Simulation summary

When Ga substituting for Sn in Zn2Sn2PSb3 (C2) (1 in 8) is calculated with PET-OMat-S (machine-learned potential), the ΔE_sub is -0.16 eV.
We ran PBEsol on Cl substituting for S (next to 4 Zn) in Mg2Zn3S4Se (I-4m2) (1 in 12) and found that its ΔE_sub is 1.69 eV.
We ran PET-OMAD-S (machine-learned potential) on Cu-site Pb (Pb_Cu) in rhombohedral perovskite LaCuO3 (1/8 substitution) and found that its ΔE_sub is -0.77 eV.
We ran optPBE-vdW on F-site S (S_F) in PdNF (P-1) (1/12 substitution) (remark: doubtful: it includes the strain energy of another functional's geometry) and found that its ΔE_sub is 1.75 eV.
When S-site Se (Se_S) (next to 1 Zn) in Zn2In2S5 (R3m) (1/20 substitution) is calculated with LDA (remark: doubtful: it includes the strain energy of another functional's geometry), the ΔE_sub is 0.52 eV.
We ran SevenNet-0 (machine-learned potential) on Ca-site Hf (Hf_Ca) in CaLaIr (Pnma) (1/8 substitution) (remark: doubtful: it relaxed to a cell whose proportions differ from the given one's by over 8%) and found that its ΔE_sub is 0.44 eV.
When Si-site Rh (Rh_Si) in lutetium pyrosilicate (C2/m) (1/6 substitution) is calculated with r²SCAN, the ΔE_sub is 9.41 eV.
We ran PBEsol on Bi substituting for Al in Cu3Al (Pmmn) (1 in 8) (remark: doubtful: two programs disagree under PBEsol) and found that its ΔE_sub is 2.16 eV.
When Ga substituting for B (site 3 of 4) in FeCo2NiB4 (Pm) (1 in 16) is calculated with OFR2 (remark: doubtful: it includes the strain energy of another functional's geometry), the ΔE_sub is 2.65 eV.
When As-site S (S_As) in In4P3As (Pmm2) (1/4 substitution) is calculated with vdW-DF-cx (remark: doubtful: it includes the strain energy of another functional's geometry), the ΔE_sub is -0.10 eV.
We ran PBEsol on Au-site Lu (Lu_Au) in TiAu2 (I4/mmm) (1/18 substitution) and found that its ΔE_sub is 1.45 eV.
When Cd substituting for Ca in CaScS2 (R-3m) (1 in 7) is calculated with LDA (remark: doubtful: it includes the strain energy of another functional's geometry), the ΔE_sub is 3.91 eV.
When B-site Al (Al_B) (site 5 of 5) in kurgantaite SrCaH2B5O10Cl (1/10 substitution) is calculated with r2SCAN+D4 (remark: doubtful: it includes the strain energy of another functional's geometry), the ΔE_sub is -0.11 eV.
We ran r²SCAN on vanadium-site Nb (Nb_V) (site 1 of 2) in CaV3Sb4 (Fmmm) (1/12 substitution) and found that its ΔE_sub is -0.10 eV.
When O-site Se (Se_O) (site 3 of 3) in brownmillerite-type dicalcium aluminate (1/20 substitution) is calculated with HSE06, the ΔE_sub is 4.55 eV.
When Hf-site Sb (Sb_Hf) (next to 6 Se) in a sheet of Hf3Zr2S4Se6 (1/6 substitution) is calculated with PBEsol, the ΔE_sub is 3.92 eV.